tetradymite (Bi2Te2S) (R-3m), As substituting for Bi, 1 in 14 by HSEsol+SOC → theoretical gap between filled and empty levels 0.173 eV
monoclinic In7P6Sb (Cm), Pb-on-In substitution (site 5 of 7), 1 in 21 by HSE → theoretical gap between filled and empty levels 0.000 eV
tetragonal Mg3ZnO4 (P4/nmm), F-on-O substitution (site 1 of 4), 6.25% F by HSE → theoretical gap between filled and empty levels 0.000 eV
monoclinic MgV2P2O10 (C2/m), Cr-on-vanadium substitution, 1 in 6 by HSE → theoretical gap between filled and empty levels 2.532 eV, net spin moment of the cell 7 μB, largest spin moment on one atom 1.698 μB
rhombohedral In2Al6As3Sb5 (R3m), neutral As on the Sb site (site 3 of 5), 48-atom cell by DFT-LDA → theoretical gap between filled and empty levels 0.000 eV
GaAl4N2P3 (I-4m2), Zn substituting for Al (site 1 of 2), 1 in 20 by r²SCAN → theoretical gap between filled and empty levels 0.000 eV
2H-SnS2 (P-3m1), Rh-on-Sn substitution, 1 in 9 by HSE06+D3(BJ) → theoretical gap between filled and empty levels 0.000 eV
monoclinic Sn2Pt2S5Se3 (Pm), neutral S monovacancy (site 5 of 5), 24-atom cell by GW (G₀W₀@r2SCAN) → theoretical gap between filled and empty levels 0.766 eV
trigonal Hg4S3Se (P3m1), neutral S on the Se site (site 2 of 2), 48-atom cell by GGA-PBEsol → theoretical gap between filled and empty levels 0.000 eV
AgInTe2 (I-42d), P substituting for Ag, 12.5% P by MS1 → theoretical gap between filled and empty levels 0.036 eV
TlAlI4 (P21/c), neutral I vacancy (site 2 of 4), 24-atom cell by GGA-PBEsol → theoretical gap between filled and empty levels 0.817 eV
tetragonal GeSi3 (P-4m2), Co-on-Si substitution (site 3 of 4), 1 in 24 by B3PW91 → theoretical gap between filled and empty levels 0.000 eV, net spin moment of the cell 1 μB, largest spin moment on one atom 1.294 μB
tetragonal PdFeCl4 (I-4), neutral Fe on the Pd site, 24-atom cell by B3PW91 → theoretical gap between filled and empty levels 1.726 eV, net spin moment of the cell 20 μB, largest spin moment on one atom 3.635 μB
tetragonal Li2InGaSe4 (I-4), neutral In monovacancy, 40-atom cell by HSE → theoretical gap between filled and empty levels 0.000 eV, net spin moment of the cell 1 μB, largest spin moment on one atom 0.130 μB
orthorhombic BaTiO3, Ni-on-Ti substitution, 1 in 8 by HSE → theoretical gap between filled and empty levels 2.000 eV
trigonal Ga5Al3Se4S4 (P3m1), neutral Ga on the S site (site 2 of 4), 48-atom cell by DFT-LDA → theoretical gap between filled and empty levels 0.000 eV